titanium carbide (TiC) in Fm-3m, #225, In solute, chemical potentials bounded by the elemental phases or spontaneous vacancy formation, competing compounds not considered by RPBE on r2SCAN geometries (remark: the same calculation in r2SCAN missed its lab check) => equilibrium activation energy of diffusion by C vacancies, from its most stable site (Ti-rich) 2.73 eV, equilibrium activation energy of diffusion by C vacancies, from its most stable site (C-rich) 4.20 eV